formula, symmetry, theory, electron effective mass [mₑ]
iron oxyfluoride (FeOF), No. 14, r2SCAN+U, 6.10